Compound & Theory & Remark & Rate per path of descending the step by a hop (25 °C) [s⁻¹] & Rate per path of descending the step by a hop (100 °C) [s⁻¹] & Rate per path of descending the step by a hop (250 °C) [s⁻¹] & Rate per path of descending the step by a hop (400 °C) [s⁻¹] \\
\hline
W/Re(0001) (single adatom, B step, triangular microfacet) & transition-state theory on r2SCAN+rVV10 & this method missed its lab check on barriers & 1.7e-16 & 8e-11 & 0.00023 & 0.90 \\